According to r²SCAN, Fe3MnBTe2Cl2 (P3m1, no. 156) has a modulus of elasticity in shear of 10 GPa and an elastic modulus of 27 GPa. At the r²SCAN level, ScTaO4 (scandium tantalate) (P-42_1m, no. 113) shows a modulus of elasticity in shear of 106 GPa and an elastic modulus of 272 GPa. At the r2SCAN+U level, the copper vanadium oxide Cu2V4O11 (C2/m, no. 12) shows a modulus of elasticity in shear of 33 GPa and an elastic modulus of 90 GPa. According to r²SCAN, ZnBeSe2 (Pmn21) has a modulus of elasticity in shear of 40 GPa and an elastic modulus of 100 GPa. According to r²SCAN, the calcium lutetium germanide Ca3Lu2Ge5 (Pbcm, no. 57) has a modulus of elasticity in shear of 46 GPa and an elastic modulus of 111 GPa. According to r²SCAN, the Th-Pt-In compound ThPt2In (P6_3/mmc, no. 194) has a modulus of elasticity in shear of 43 GPa and an elastic modulus of 118 GPa. At the r²SCAN level, NaY2CuSe4 (Cmcm) shows a modulus of elasticity in shear of 28 GPa and an elastic modulus of 70 GPa. At the r²SCAN level, the Pr-Au-Al compound PrAu2Al2 (P4/nmm, no. 129) shows a modulus of elasticity in shear of 44 GPa and an elastic modulus of 117 GPa. According to r²SCAN, the cobalt nickel silicide CoNiSi2 (P2_1/m, no. 11) has a modulus of elasticity in shear of 83 GPa and an elastic modulus of 218 GPa. At the r2SCAN+rVV10 level, Mo2NbO8F (P2_1/m, no. 11) shows a modulus of elasticity in shear of 48 GPa and an elastic modulus of 113 GPa. According to r²SCAN, CdMgAgTlSe4 (Pc, no. 7) has a modulus of elasticity in shear of 14 GPa and an elastic modulus of 37 GPa. At the r2SCAN+rVV10 level, AgLiKSbS4 (I-4, no. 82) shows a modulus of elasticity in shear of 14 GPa and an elastic modulus of 37 GPa. At the r²SCAN level, the Co-Ni-Pt compound Co3Ni2Pt (C2/m, no. 12) shows a modulus of elasticity in shear of 99 GPa and an elastic modulus of 260 GPa. According to PBEsol, Mo2GaN (P63/mmc) has a modulus of elasticity in shear of 42 GPa and an elastic modulus of 118 GPa. At the r²SCAN level, HfThSi2O8 (C2/c, no. 15) shows a modulus of elasticity in shear of 80 GPa and an elastic modulus of 212 GPa. According to r²SCAN, Lu2InSi2 (P4/mbm) has a modulus of elasticity in shear of 55 GPa and an elastic modulus of 135 GPa. According to r2SCAN+rVV10, Zn3AsTe2 (P63mc) has a modulus of elasticity in shear of 15 GPa and an elastic modulus of 42 GPa. According to PBEsol, the iridium palladium aluminum antimonide IrPd2Al2Sb (P4/nmm, no. 129) has a modulus of elasticity in shear of 50 GPa and an elastic modulus of 130 GPa. At the r²SCAN level, W2TiKSi6N12 (P-62m, no. 189) shows a modulus of elasticity in shear of 60 GPa and an elastic modulus of 153 GPa. According to r2SCAN+U+rVV10, the iron oxide Fe5O6 (P1, no. 1) has a modulus of elasticity in shear of 43 GPa and an elastic modulus of 116 GPa. According to PBEsol, MgTi2N3 (P-3m1) has a modulus of elasticity in shear of 180 GPa and an elastic modulus of 432 GPa. At the r²SCAN level, Zr3KO2N2 (R-3m, no. 166) shows a modulus of elasticity in shear of 90 GPa. At the r²SCAN level, the tin molybdenum oxide Sn2Mo3O8 (R3m, no. 160) shows a modulus of elasticity in shear of 26 GPa and an elastic modulus of 64 GPa. According to PBEsol, the lithium bismuth oxide LiBi3O5 (I23, no. 197) has a modulus of elasticity in shear of 15 GPa and an elastic modulus of 42 GPa.